First-principles data

formula & system & theory & remark & result \\
\hline
intermediate of the gas-phase ligand exchange Ir(C2H4)2Cp + AlCl3 → Ir(C2H4)2Cl + AlCpCl2 & S = 0, new bonds formed and old bonds not yet broken & ωB97X-D3(BJ) & - & r(Ir–C) of the scissile bond 2.34 angstrom; Ir–C Mayer BO (bond cleaved in the reaction) 0.68; r(Al–Cl) of the scissile bond 2.20 angstrom; Al–Cl Mayer BO (bond cleaved in the reaction) 0.81; d(Ir–Cl) for the bond formed by the reaction 2.42 angstrom; MBO(Ir–Cl) for the bond formed during the reaction 0.41 \\
elementary step *SiH$_2$Cl$_2$ → *SiH$_2$Cl + *Cl on the Si/Ti-terminated (131) facet of TiSi$_2$ (C54 structure, a < b < c) & - & rev-vdW-DF2 & not checked against measurements & surface reaction energy ΔE, each adsorbate in its own cell -1.15 eV \\
hydroxylated monoclinic HfO2(001), with 7.6 bridging OH per nm² & reaction O-H* + AlMe2(OiPr) → O-AlMe(OiPr)* + CH4 (first ligand exchange), periodic cell with a 1.06 nm² cross section & transition-state theory on HSE06-D3(BJ)//r2SCAN+rVV10 & r2SCAN+rVV10 missed its lab check on barriers & log10 k for the surface reaction of the adsorbed reactant (k in s⁻¹, 100 °C) 3.4; log10 k for the surface reaction of the adsorbed reactant (k in s⁻¹, 200 °C) 5.5; log10 k for the surface reaction of the adsorbed reactant (k in s⁻¹, 300 °C) 6.9; log10 k for the surface reaction of the adsorbed reactant (k in s⁻¹, 400 °C) 7.8 \\
amorphous SiC:H with a hydrogen content of 42 at.% (simulation cell Si$_{40}$C$_{44}$H$_{60}$) & one triplet O2 molecule, guest at the saddle point, in the migration bottleneck of one glass model, centred 1.46 Å from the nearest atom before gas insertion, tightest contact O to H 2.11 Å & r2SCAN+rVV10 & the glass is a bond-switching model; the search can miss sites where the gas takes an electron or reacts; the gas is partly an ion, which semilocal DFT favours; another electronic state may be lower & net molecular charge (Bader) -0.34 e; on-molecule spin as a fraction of the free-molecule spin (S/S$_{free}$) 0.81; separation of the bonded atoms in the molecule 1.256 angstrom; maximum displacement magnitude among the glass matrix atoms 0.68 angstrom; strain energy E$_{strain}$ of the host glass 0.68 eV \\
aqueous conversion of [NiF2(OH)(H2O)3]⁻ (distorted octahedral, triplet) to [NiF2(OH)(H2O)2]⁻ (square pyramidal, triplet) & water gained or lost referenced to the liquid & PBE0-D3(BJ)/SMD//B3LYP-D4 with no outer waters & not checked against measurements & standard Gibbs free energy change at 25 °C 0.2 kJ/mol \\
monoclinic HfO2(010) between Mo(110) electrodes & O atom (bonded to 4 Hf at 2.08 to 2.17 Å; 4.1 Å into the monoclinic HfO2(010) from the electrode's outer plane) in a stack & PBEsol ΔSCF on r2SCAN geometries & atoms' shifts narrowly missed their lab check; one small model of the interface; the shift's zero is unsure by a few tenths of an eV & O 1s core-electron binding energy shift (ΔCEBE), zeroed at the mean 3 to 5.5 Å from the metal in the monoclinic HfO$_2$(010) layer 0.38 eV; initial-state contribution to the O 1s core-level shift relative to the mean line position 3 to 5.5 Å from the metal in monoclinic HfO$_2$(010) 0.29 eV; O 1s final-state shift in BE vs. the average 3–5.5 Å from the metal in m-HfO$_2$(010) 0.09 eV \\
hydroxylated α-Al2O3(0001), with 15.3 bridging OH per nm² & Cl atom (in Cl3MoO; bonded to Mo; accepting an H bond from O; one of 3 alike) of the adsorbed product of the step O-H* + MoOCl4 → O-MoOCl3* + HCl, coverage 0.73 per nm² & HSE06 ΔSCF on r2SCAN+rVV10 geometries & not checked against measurements; the product may have lower forms & Cl 2p3/2 CLS vs. Mo-bonded Cl in gas-phase MoOCl$_4$ -3.74 eV \\
TaCl5 adsorbed on AlN(0001), with NH2 on three in four of the top Al atoms and NH3 on the rest & coverage 1.00 per nm², intact & r2SCAN+rVV10 & the slab has an unscreened polarization field & Q$_{Bader}$(adsorbate), net -0.10 e; vacuum level shift upon adsorption 0.61 eV \\
gas-phase reaction CoCl2 → CoCl + Cl & - & RPBE//PBE0-D3(BJ) & - & enthalpy of reaction at 298 K 385.4 kJ/mol \\
a-InGaZnO (In:Ga:Zn = 10:1:1) & O atom (bonded to 4 In at 2.15 to 2.26 Å), pristine structure from quench run 1 & r2SCAN with semicore states & such values missed their lab check; a learned potential made the glass & ¹⁷O quadrupolar coupling constant C_Q 1.79 MHz \\
a-InGaZnO (In:Ga:Zn = 4:2:3) & O atom (bonded to 1 In and 1 Ga; to 2 In and 1 Ga without the defect; 3.20 Å from the defect) at an O vacancy (charge 0; the missing O was bonded to 1 In and 2 Ga; nearest metals Ga at 1.5 Å, In at 1.7 Å, Ga at 2.9 Å, In at 3.0 Å and Zn at 3.2 Å) & LAK on r2SCAN geometries & such values missed their lab check; a learned potential made the glass & ¹⁷O quadrupolar coupling constant C_Q 4.86 MHz \\
beta-trisilicon tetranitride & (Ge$_{Si}$ + V$_{N}$) complex, charge -2, spin 1/2, on the N site with 3 Si at a mean 1.74 Å, about Cs symmetry, nucleus: N with 2 Si at 1.69 to 1.72 Å and 1 Ge at 2.01 Å, 2.01 Å from the atom with the most spin & DFT-HSE06 & - & ¹⁴N Fermi contact hyperfine constant -4.12 MHz; ¹⁴N dipolar HFCC A$_{dip}$ (A∥ = A$_{iso}$ + 2A_dip) -0.27 MHz; ¹⁴N NQCC -2.97 MHz; electric field gradient asymmetry parameter 0.67; Voronoi spin population of the atom -0.006 electrons; s contribution to the site's PAW-sphere spin magnetisation -0.001 electrons \\
coherently strained Ni on Ag(100) & - & r2SCAN+rVV10 & this method missed its lab check on wetting & ΔE per atom for adding monolayer 1 from unstrained bulk metal (< 0 for wetting) 1.22 eV; differential formation energy per atom of monolayer 2 (reference: unstrained bulk metal) -0.01 eV; differential formation energy per atom of monolayer 3 (reference: unstrained bulk metal) 0.14 eV; change in surface energy on adding the first monolayer, relative to the bulk metal 2.36 J m⁻²; adsorption energy per atom of the first monolayer, free-atom reference (positive = exothermic) 3.62 eV; overlayer-to-subsurface energy difference per atom, E$_{sub}$ − E$_{surf}$, for the first ML capped by one substrate layer -0.52 eV \\
H-covered GaP(001)-2×2 & reaction GaCl(g) → GaCl* (adsorption of a growth species), one H on each dimer, 1.18 nm² cell & r2SCAN+rVV10 & - & shortest bond from the adsorbed Ga to the surface's P 2.70 Å; Hirshfeld charge of the adsorbed Ga atom 0.17 e; Hirshfeld charge of the adsorbed Cl atom -0.25 e \\
reduced-density amorphous InGaZnO$_4$ (ρ = 4.75 g cm⁻³) & In atom (neighbours O at 2.06, 2.09, 2.11 and 2.12 Å; nearest metal Ga at 3.12 Å; 2.24 Å from the defect) at an O vacancy (charge +1; the missing O was bonded to 3 In; nearest metals In at 2.0 Å, In at 2.2 Å, In at 2.3 Å, Ga at 3.3 Å and Ga at 3.7 Å) & DFT-r2SCAN & not checked against measurements; a learned potential made the glass; this method's Ga and In couplings were 30 to 70% too small in two measured radicals; the isotropic part lacks core polarization; this form is never the stable one in HSE06 & ¹¹⁵In isotropic hyperfine coupling constant 461 MHz; ¹¹⁵In hyperfine coupling tensor principal component (smallest in magnitude) 447 MHz; ¹¹⁵In hyperfine coupling tensor principal component (intermediate in magnitude) 449 MHz; ¹¹⁵In A-tensor principal value (largest by absolute value) 488 MHz \\
CoSi$_2$(111) without adsorbates, its outer trilayer consisting of one Co plane between two Si planes & N atom (in C6H18N3Sn; bonded to 2 C and Sn, and to Si of the surface; one of 2 alike) of reacted Sn(NMe2)4 (split into C6H18N3Sn (on Co and Si) and C2H6N (on Si)), at a coverage of 0.91/nm² & RPBE ΔSCF on r2SCAN+rVV10 geometries & its lab check passed, but had no case like this; other products may be lower & binding energy E$_b$ of the nitrogen 1s level with respect to the Fermi energy after calibration to one experimental line 398.87 eV \\
single-silanol-terminated (101) surface of α-cristobalite SiO$_2$ with a hydroxyl density of 4.9 nm⁻² & etch step (*O)3SiBr + HF(g) + H2O(g) → (*O)3SiF + HBr(g) + H2O(g) (HF replacing Br, with H2O as the proton's relay), periodic slab with a lateral area of 1.63 nm² & r2SCAN+rVV10 & this method missed its lab check on barriers; a higher saddle may lie on the way; a lower path may exist; the saddle covers only part of the step & ΔE‡ relative to the adsorbed reactants 1.26 eV; ΔE$_{TS}$ vs. isolated reactants -0.14 eV; ΔE‡_rev (from an intermediate) 1.40 eV \\
NbF$_5$⁻ + H$_2$O⁺ ion-pair channel of gas-phase NbF$_5$(OH$_2$) under electron impact & - & ωB97M-V//ωB97X-D3(BJ) & not checked against measurements & thermochemical threshold at 0 K 11.32 eV \\
splitting of surface-bound Si$_2$H$_6$ into 2 surface-bound SiH$_3$ fragments on rhodium(111) with a pre-existing silicon coverage of 9.9 atoms per nm² & simulation cell of 1.01 nm² in the surface plane & RPBE//rev-vdW-DF2 & not checked against measurements & surface reaction energy ΔE, each adsorbate in its own cell -1.18 eV \\
O at an interstitial site in amorphous In-Ga-Zn oxide (In:Ga:Zn = 1:1:2 at. ratio) & where, in charge state 0, a peroxide bond joins an O lying 1.97 and 2.05 Å from two Ga atoms to an O lying 1.92 Å from Ga and 1.95 Å from Zn & HISS & a learned potential made the glass; not checked against measurements, and a related check on crystals missed; one site in one model; includes a lasting rearrangement of the glass & transition level ε(0/2−) measured down from the CBM 1.05 eV; transition level ε(0/2−) measured from the VBM 2.38 eV \\
reaction CH$_2$OH(g) + e⁻ → CH$_2$⁺(g) + OH⁻(g) + e⁻ & parent molecule: hydroxymethyl radical & PBE0-D3(BJ)//ωB97X-D3(BJ) & not checked against measurements & thermochemical threshold at 0 K 13.42 eV \\
otherwise H-terminated Ge(001)-(2×1) & reaction GeH4(g) → GeH3* + H* (dissociative adsorption) at the two atoms of one dimer (bare Ge and bare Ge), 2.56 nm² slab cell & transition-state theory on RPBE//r2SCAN+rVV10 & r2SCAN+rVV10 missed its lab check on barriers & decadic logarithm of the rate per available site in 1/s, from the gas phase over the barrier, at 1 Torr and 300 °C -3.4; decadic logarithm of the rate per available site in 1/s, from the gas phase over the barrier, at 1 Torr and 400 °C -2.4; decadic logarithm of the rate per available site in 1/s, from the gas phase over the barrier, at 1 Torr and 500 °C -1.7 \\
hydroxyl-covered wurtzite-type ZnO(0001) bearing 5.6 bridge-bonded OH groups per square nanometer & F atom (in F5W; bonded to W; one of 4 alike) of the adsorbed product of the step O-H* + WF6 → O-WF5* + HF, at a coverage of 0.92/nm² & r2SCAN ΔSCF on r2SCAN+rVV10 geometries & its lab check passed, but had no case like this; the slab has an unscreened polarization field; the slab's own field lowers the top's lines by roughly 0.2 eV against the substrate's; the product may have lower forms; less sure, as electrons probably drifted into a level that the hole pulls down & BE(F 1s) relative to E$_{vac}$ of the surface prior to adsorption (single-line experimental calibration) 687.31 eV \\
the gas-phase silylation Zn(C2H5)2 + SiH4 → Zn(C2H5)(SiH3) + C2H6 & - & PBE0-D3(BJ)//ωB97X-D3(BJ) & not checked against measurements & ΔH$_{rxn}$ at 298 K -55.9 kJ/mol \\